* Sn7GeO8 (space group Cm): HSE06@PBE calculated energy band gap 2.12 eV
* TiSi2O6 (space group C2): GGA-PBE harmonic mean of the directional hole effective masses 2.748 m_e
* Be15Cr6Cu8 (space group Fm-3m): GGA-PBE maximum atom-resolved spin moment 0.000 μ_B
* Pb2SnS2Te (space group Immm), -3% (001) biaxial strain: PET-OMat-S (machine-learned potential) strain-induced change in total energy 12.77 meV per atom, avg. in-plane stress (+ = tension) -2.384 GPa